Al₃Cu₄W, slab cut parallel to the (110) plane, roughly 8 Å in thickness, outermost Al sites occupied by Ta | DFT-PBEsol | E_vac − EF: 4.28 eV
RuLaK₂O₆ [#225], barium substituting for potassium, 1 of 6 replaced | LAK | DOS near EF (about ±0.4 eV): 0.559 states/eV per atom